{"formula": "tetragonal LaIrGe3", "sg": "I4mm, #107", "case": "at p = 6 GPa", "xc": "DFT-r2SCAN", "min. optical phonon freq. at Γ (imag. as negative) [cm^-1]": 100.5}
{"formula": "Cs2Rb2Cl3Br", "sg": "P4mm", "xc": "DFT-PBE", "min. optical phonon freq. at Γ (imag. as negative) [cm^-1]": 28.25, "average high-frequency dielectric constant": 2.721}